Simulation summary

According to r²SCAN, an O atom (bonded to 2 In and 2 Zn; 2.88 Å from the defect) at interstitial H (charge -1; as H on metal; nearest metals In at 1.9 Å, Zn at 1.9 Å, Zn at 2.5 Å, In at 3.2 Å and In at 3.3 Å) in amorphous InGaZnO4 (cooled at 3 K/ps) (remark: such values missed their lab check; a learned potential made the glass; usually not the lowest form at this charge; includes a lasting rearrangement of the glass) has a C_Q(¹⁷O) of 3.50 MHz and an EFG asymmetry parameter η of 0.47.
According to transition-state theory on r²SCAN+rVV10, an adsorbed Au monomer on two Au monolayers grown pseudomorphically on Ru(0001) (remark: not checked against measurements; the adatom is metastable, as it's lower once it enters or rearranges the surface; the added element's arrangement is assumed; the prefactor is assumed, and may be tenfold off) has a single-path hopping rate in the most favorable direction at 25 °C of 2.2e+11 s⁻¹.
At the r²SCAN ΔSCF on r²SCAN+rVV10 geometries level, a surface Co atom (bonded to 7 Si, and to Cl of the adsorbate; 0.5 Å below the adsorbate-free surface's top heavy atom) beside reacted ZrCl4 (split into Cl3Zr (on Co and Si) and Cl (on Co and Si)) on clean Si-Co-Si trilayer-terminated CoSi₂(111) (coverage 0.91 × 10¹⁴ cm⁻²) (remark: its lab check passed, but had no case like this; other products may be lower) shows a cobalt 2p3/2 core-electron binding energy shift (ΔCEBE) from the same level in the substrate of -0.27 eV, a Co 2p3/2 CLS in the initial-state approximation, relative to the substrate peak of -0.09 eV and a Co 2p3/2 XPS shift due to final-state effects, measured from the substrate's own peak of -0.18 eV.
At the GGA-PBEsol level, barium-doped ZrO₂, antipolar orthorhombic phase (Pbca), 3.12% of cation sites doped, 1.56% of oxygen sites vacant as compensation (polar-phase (111) in-plane lattice, ε∥ = +1%, this phase in its lowest-energy epitaxial orientation, single quasirandom Zr₃₁BaO₆₃ supercell) (remark: not checked against measurements) shows a pseudocubic short-axis length of 5.064 Å, a bpc (apc ≤ bpc ≤ cpc) of 5.123 Å and a maximum pseudocubic lattice parameter of 5.294 Å.
According to B2GP-PLYP-D3(BJ)//ωB97X-D3(BJ), the gas-phase dissociative electron attachment e⁻ + MeN=CH2 → H2CN + CH3⁻ (parent molecule: N-methylmethanimine) (remark: not checked against measurements) has a thermodynamic threshold (T = 0 K) of 3.06 eV.
According to ωB97M-V//ωB97X-D3(BJ), the gas-phase dissociation TaCl5(NHMe2) → TaCl5 + HNMe2 (remark: not checked against measurements) has a BDE at 0 K of 1.37 eV.
According to r²SCAN on HSE06 geometries, the B-H pair (B_{Si}–Hᵢ) in α-quartz silicon(IV) oxide (charge -1, spin 1/2, about C1 symmetry, nucleus: O with 1 B at 1.47 Å and 1 Si at 1.58 Å, 2.35 Å from the atom with the most spin) (remark: this charge is never the stable one; in a test radical the isotropic part was over 25% off the all-electron value) has an a_iso(¹⁷O) of -7.89 MHz and a ¹⁷O dipolar hyperfine coupling T (A∥ = a_iso + 2T) of -6.94 MHz.
At the HSE06-D3(BJ)//r²SCAN+rVV10 level, the reaction Ca* + Hhfac(g) → Ca(hfac)* + H* (on O) at a top Ca atom (originally bonded to 5 O) on bare CaO(100) (1.37 nm² cell) (remark: not checked against measurements) shows an energy of reaction for ligand uptake of -3.07 eV.
At the harmonic transition-state theory on r²SCAN+rVV10//rev-vdW-DF2 level, Al(CH₃)Br* dissociation to AlBr* + CH₃* on Al₃Ta(110)-Al (remark: the same calculation in rev-vdW-DF2 missed its lab check on barriers; the saddle has no imaginary mode on a rigid slab) shows a log10(k1/s⁻¹), forward step, T = 200 °C of 4.1, a log10(k1/s⁻¹), forward step, T = 300 °C of 5.8 and a log10(k1/s⁻¹), forward step, T = 400 °C of 6.8.
According to r²SCAN+rVV10 on rescaled rev-vdW-DF2 geometries, Rh(111) with one top-layer Rh atom replaced by Hf (remark: the same calculation in rev-vdW-DF2 missed its lab check on pure metals; the slab may have a lower magnetic state) has a substitutional energy of Hf at the Rh site (μ_Hf and μ_Rh from the pure solids) of -2.78 eV and an impurity segregation energy, E(this site) − E(same site type 4.3 Å deep) of -0.20 eV.
According to r²SCAN+rVV10, the reaction Si-C + H2O → Si-OH + H-C of one molecule with one Si-C bond in hydrogenated amorphous silicon carbide (SiC:H) with 42% H (modelled as Si40C44H60) (at one 1.91 Å bond picked for a low product, with the attacked Si bonded to 1 H and 3 C, and the leaving C to 1 H and 3 Si at angles of 101°, 103° and 131° to the bond) (remark: not checked against measurements; the glass is a bond-switching model) has an initial-state energy (molecule next to the bond) referenced to the free gas and the bare glass of -0.22 eV.
According to r²SCAN+rVV10, the reaction Si-N + HBr → Si-Br + H-N of one molecule with one Si-N bond in hydrogenated amorphous SiCN with 39 atomic percent hydrogen (simulated as Si₃₆N₂₂C₂₈H₅₄) (at one 1.77 Å bond picked for a low transition state, with the attacked Si bonded to 1 H, 1 N and 2 C, and the leaving N to 1 H and 2 Si at angles of 114° and 121° to the bond, with the molecule beside it, before it reacts) (remark: the glass is a bond-switching model) has a Bader charge on Si at the site of attack of 2.83 e, a Bader effective charge of the departing N atom of -1.95 e, a Bader charge of the molecule-derived Br of -0.14 e and a Bader charge of the transferred hydrogen of 0.15 e.